With DFT-r2SCAN, we obtain for IrY₃Si₂ [Pnma] a principal component of the electric field gradient at the iridium site of 40.0 ×10²¹ V/m², an asymmetry parameter of the electric field gradient at Ir of 0.10, an Ir NQCC (absolute value) of 790 MHz and a frequency of the uppermost Ir NQR line of 395 MHz.

Calculations on CuHgI3 [C2/m] with r²SCAN+rVV10 yield a principal component of the electric field gradient at the mercury site of -16.4 ×10²¹ V/m² and an asymmetry parameter of the electric field gradient at Hg of 0.99.

Calculations on AuCuF₅ [C2/c] with r²SCAN+U+rVV10 yield a principal component of the electric field gradient at the gold site of -26.6 ×10²¹ V/m² and an asymmetry parameter of the electric field gradient at Au of 0.29.

With DFT-r2SCAN, we obtain for ZnIrRhBa [R3m] a principal component of the electric field gradient at the rhodium site of 0.37 ×10²¹ V/m².

Calculations on Ga₂HgRb₂Cl₆ [P1̄] with r²SCAN+rVV10 yield a principal component of the electric field gradient at the mercury site of 7.00 ×10²¹ V/m² and an asymmetry parameter of the electric field gradient at Hg of 0.83.

With DFT-r2SCAN, we obtain for ZnIr₂Rh₃ [P4/mmm] a principal component of the electric field gradient at the iridium site of -1.13 ×10²¹ V/m², an asymmetry parameter of the electric field gradient at Ir of 0.00, an Ir NQCC (absolute value) of 22.3 MHz and a frequency of the uppermost Ir NQR line of 11.1 MHz.

Calculations on Cs2IrO2F4 [C2/m] with DFT-r2SCAN yield a principal component of the electric field gradient at the iridium site of 51.2 ×10²¹ V/m² and an asymmetry parameter of the electric field gradient at Ir of 0.93.

Calculations on PtIr₂Ti₃ [P4/mmm] with DFT-r2SCAN yield a principal component of the electric field gradient at the iridium site of 10.1 ×10²¹ V/m², an asymmetry parameter of the electric field gradient at Ir of 0.00, an Ir NQCC (absolute value) of 199 MHz and a frequency of the uppermost Ir NQR line of 99.5 MHz.

Calculations on ZnPt₂TiCa [I4̄m2] with DFT-r2SCAN yield a principal component of the electric field gradient at the platinum site of -30.1 ×10²¹ V/m² and an asymmetry parameter of the electric field gradient at Pt of 0.72.

With DFT-r2SCAN, we obtain for ScPtAlSi [Cmc21] a principal component of the electric field gradient at the platinum site of 12.9 ×10²¹ V/m² and an asymmetry parameter of the electric field gradient at Pt of 0.16.

With DFT-r2SCAN, we obtain for AuY₄Se₃ [Cmmm] a principal component of the electric field gradient at the gold site of 28.3 ×10²¹ V/m², an asymmetry parameter of the electric field gradient at Au of 0.42, an Au NQCC (absolute value) of 374 MHz and a frequency of the uppermost Au NQR line of 193 MHz.

With DFT-r2SCAN, we obtain for IrRbCs₂O₄ [I4̄m2] a principal component of the electric field gradient at the iridium site of 26.8 ×10²¹ V/m² and an asymmetry parameter of the electric field gradient at Ir of 0.00.